DFT results

r2SCAN meta-GGA predicts that Ra2PtO2 in I4/mmm has a formation energy from the elements of -2.00 eV atom⁻¹.

r2SCAN+rVV10 predicts that Ni<sub>2</sub>Sb<sub>2</sub>Te<sub>5</sub> in P3m1 has a formation energy from the elements of -0.16 eV atom⁻¹.